DFT results

## Sr2CdP2 in Ibam
PET-OMat-S (machine-learned potential) results
formation energy per atom: -0.8 eV/atom

## Ni9Pt2Pd in P4/mmm
SevenNet-l3i5 (machine-learned potential) results
formation energy per atom: -0.1 eV/atom

## CoNi2Cu2 in I4/mmm
PET-OMat-S (machine-learned potential) results
average volume per atom: 11 Å^3/atom

## MgAl3 in Cmmm, -3% biaxial strain in the (001) plane
r2SCAN results
remark: doubtful
strain energy: 15.35 meV atom⁻¹